Simulation summary

HfSiO4 in non-crystalline form, reaction Si-O + CH3OH → Si-OCH3 + H-O of one molecule with one Si-O bond, one scissile bond (1.62 Å, chosen for a low TS), attacked Si center bound to 4 O, leaving-group O to 1 Si and 2 Hf at 93° and 171° to the scissile bond | PBE0-D3(BJ) on r2SCAN+rVV10 geometries (remark: a learned potential made the glass; the attacked bond doesn't fully break) | calculated gap of the cell at Γ (in the product) 6.76 eV